{"formula": "PbLaS", "sg": "Pmmn", "xc": "r2SCAN+rVV10", "magnetic moment [μB per atom]": 0.0}
{"formula": "rhombohedral BaBi2S4 (barium bismuth sulfide)", "sg": "R-3m, #166", "xc": "r2SCAN+rVV10", "magnetic moment [μB per atom]": 0.0}
{"formula": "rhombohedral Sc5Te4Se4", "sg": "R3m, #160", "xc": "r2SCAN+rVV10", "magnetic moment [μB per atom]": 0.0}
{"formula": "orthorhombic MgAl2SiN4", "sg": "Pmn2_1, #31", "xc": "r2SCAN meta-GGA", "magnetic moment [μB per atom]": 0.0}
{"formula": "orthorhombic CsIr2B2 (cesium iridium boride)", "sg": "Pmna, #53", "xc": "r2SCAN+rVV10", "magnetic moment [μB per atom]": 0.0}
{"formula": "orthorhombic CdV7F16 (cadmium vanadium fluoride)", "sg": "Immm, #71", "xc": "r2SCAN+U", "remark": "the magnetic order is undecided", "magnetic moment [μB per atom]": 0.1}
{"formula": "trigonal LaInTi2Sb2O12", "sg": "P312, #149", "xc": "r2SCAN meta-GGA", "magnetic moment [μB per atom]": 0.0}
{"formula": "cubic Bi5Se8 (bismuth selenide)", "sg": "F-43m, #216", "xc": "r2SCAN+rVV10", "remark": "the magnetic order is undecided", "magnetic moment [μB per atom]": 0.1}
{"formula": "cubic Mg26ZnS27 (magnesium zinc sulfide)", "sg": "F-43m, #216", "xc": "r2SCAN meta-GGA", "magnetic moment [μB per atom]": 0.0}
{"formula": "hexagonal TiTa4N5 (titanium tantalum nitride)", "sg": "P-62m, #189", "xc": "r2SCAN meta-GGA", "magnetic moment [μB per atom]": 0.0}
{"formula": "monoclinic TlCaVO5 (thallium calcium vanadium oxide)", "sg": "C2/c, #15", "xc": "r2SCAN meta-GGA", "magnetic moment [μB per atom]": 0.0}
{"formula": "trigonal PbO2 (lead oxide)", "sg": "P-3m1, #164", "xc": "r2SCAN+rVV10", "magnetic moment [μB per atom]": 0.0}
{"formula": "trigonal RbK2TmV2O8", "sg": "P-3m1, #164", "xc": "HSEsol", "remark": "4f moments left out", "magnetic moment [μB per atom]": 0.0}
{"formula": "Sr4Bi2S7", "sg": "R-3m", "xc": "HSE06+D3", "magnetic moment [μB per atom]": 0.0}
{"formula": "rhombohedral GeTe", "sg": "R-3m, #166", "xc": "r2SCAN meta-GGA", "magnetic moment [μB per atom]": 0.0}
{"formula": "rhombohedral Th2C (thorium carbide)", "sg": "R-3m, #166", "xc": "r2SCAN+rVV10", "magnetic moment [μB per atom]": 0.1}
{"formula": "orthorhombic Sr2ZnO3 (strontium zinc oxide)", "sg": "Pnma, #62", "xc": "r2SCAN meta-GGA", "magnetic moment [μB per atom]": 0.0}
{"formula": "trigonal Nb4Sn2C3 (niobium tin carbide)", "sg": "P-3m1, #164", "xc": "r2SCAN+rVV10", "magnetic moment [μB per atom]": 0.0}
{"formula": "B5As4P", "sg": "R3m", "xc": "HSE06+D3", "magnetic moment [μB per atom]": 0.0}
{"formula": "BiCoO4", "sg": "I41md", "xc": "r2SCAN+U", "magnetic moment [μB per atom]": 0.0}
{"formula": "hexagonal Zn2Mo3O8 (zinc molybdenum oxide)", "sg": "P6_3mc, #186", "xc": "HSE06 hybrid DFT", "magnetic moment [μB per atom]": 0.0}
{"formula": "Ag3Hg", "sg": "P2/m", "xc": "r2SCAN meta-GGA", "magnetic moment [μB per atom]": 0.0}
{"formula": "hexagonal HoErTaB6 (holmium erbium tantalum boride)", "sg": "P-6m2, #187", "xc": "r2SCAN+rVV10", "remark": "4f moments left out", "magnetic moment [μB per atom]": 0.0}
{"formula": "La7Se10", "sg": "P-1", "xc": "r2SCAN meta-GGA", "magnetic moment [μB per atom]": 0.0}
{"formula": "GdCd7Zn8SbTe7Se8", "sg": "R3m", "xc": "r2SCAN+rVV10", "remark": "the magnetic order is undecided", "magnetic moment [μB per atom]": 0.2}
{"formula": "cubic Sc6HfSe8 (scandium hafnium selenide)", "sg": "P4_332, #212", "xc": "r2SCAN meta-GGA", "magnetic moment [μB per atom]": 0.0}
{"formula": "orthorhombic ordered Mg0.75Zn0.25O", "sg": "Cmmm, #65", "xc": "HSE06 hybrid DFT", "magnetic moment [μB per atom]": 0.0}
{"formula": "orthorhombic Ge4Se9", "sg": "Pca2_1, #29", "xc": "HSE06+D3", "magnetic moment [μB per atom]": 0.0}
{"formula": "orthorhombic BiGe4Te5", "sg": "Immm, #71", "xc": "r2SCAN+rVV10", "magnetic moment [μB per atom]": 0.0}
{"formula": "rhombohedral WOS", "sg": "R3m, #160", "xc": "r2SCAN+D4", "magnetic moment [μB per atom]": 0.0}
{"formula": "orthorhombic intermetallic ScAgAl3", "sg": "Cmmm, #65", "xc": "r2SCAN meta-GGA", "magnetic moment [μB per atom]": 0.0}
{"formula": "hexagonal Bi3OTe3", "sg": "P6_3/m, #176", "xc": "r2SCAN+rVV10", "magnetic moment [μB per atom]": 0.0}